{"formula": "U16O31", "sg": "No. 217", "xc": "r²SCAN+U", "volume [Å³ per atom]": 14.1}